- P63/mmc Be(10-10) on I4/mmm Ca4As2O(001), fit 2: r2SCAN+rVV10 (remark: this method failed a lab check: work of separation) work of separation W_sep 1.12 J m⁻²
- hexagonal MoSe2(0001) covered by orthorhombic Ta3N5(110): r2SCAN+rVV10 work of separation W_sep 0.519 J m⁻², shortest interatomic distance across the interface 2.88 Å, interface dipole Δ 0.528 eV
- monoclinic CuAl(001) covered by cubic TaN(100): r2SCAN+rVV10 work of separation W_sep 2.33 J m⁻², shortest interatomic distance across the interface 1.91 Å, contact potential difference (CPD) -0.708 eV
- tetragonal Ta2B(211) covered by cubic V(100), lattice match 2: r2SCAN+rVV10 work of separation W_sep 4.74 J m⁻², shortest interatomic distance across the interface 2.17 Å, contact potential difference (CPD) -0.757 eV
- rhombohedral InGaZnO4(11-20) covered by tetragonal TaO2(100): r2SCAN+rVV10 (remark: this method failed a lab check: work of separation) work of separation W_sep 1.31 J m⁻²
- Pm-3m YbHg(110) on I-42m Cu2ZnGeS4(110), fit 2: r2SCAN+rVV10 (remark: this method failed a lab check: work of separation) work of separation W_sep 1.57 J m⁻²
- cubic Rh(111) covered by tetragonal Pt2Si(101): r2SCAN+rVV10 work of separation W_sep 3.28 J m⁻², shortest interatomic distance across the interface 2.47 Å, contact potential difference (CPD) -0.0740 eV
- cubic BaSnO3(100) covered by orthorhombic CaBr2(010), lattice match 2: r2SCAN+rVV10 work of separation W_sep 1.18 J m⁻², shortest interatomic distance across the interface 2.46 Å, interface dipole Δ 3.15 eV